DFT results

| Formula | Space group | Case | Functional | Remark | Planar fault energy [mJ/m²] |
|---|---|---|---|---|---|
| InAs | F-43m | coherent twin boundary on (111), a rotation twin | PBEsol on r2SCAN geometries | not checked against measurements | 15.6 |